Compound & Symmetry & Case & Theory & Result \\
\hline
BaCuTiTe3 & Cmcm & - & PBEsol & largest atom-resolved magnetic moment 0.85 μB; net magnetization 0.07 T; magnitude of the spin polarization at the Fermi level 95 %; energy advantage of parallel spin alignment over the best alternative arrangement 4 meV per magnetic atom \\
Si3As2 & P63/mmc & - & r²SCAN & ε$_{elec}$ from r2SCAN 5.48 \\
ZnGa$_2$HfS$_6$ & P$\bar{1}$, triclinic & - & r²SCAN+rVV10 & volume 21.0 Å³/atom \\
SrPdBi$_2$ & P2$_1$/m, monoclinic & without spin polarization & r²SCAN & ΔH$_f$ -0.65 eV atom⁻¹ \\